Calculated properties

crystal, space group, case, functional, remark, result
trigonal Au3InSb, No. 156, -, WC, -, DOS near EF (about ±0.4 eV) 0.321 states/eV per atom
orthorhombic YAgSi, No. 62, "(100) facet, 14.1 Å thick film", HSEsol, doubtful: it includes the strain energy of another functional's geometry, γ_surf 1.6 J/m²
TiAu, -, "slab cut parallel to the (100) plane, t ≈ 14 Å, outermost Au atoms replaced with Pt", vdW-DF, doubtful, E_vac − EF 3.8 eV
monoclinic SnSi5Ge6, No. 3, "Sb(Ge) defect (next to 3 Si and 1 Sn), substitution level 1/12", SCAN, doubtful: it includes the strain energy of another functional's geometry, substitution energy E_sub 1.1 eV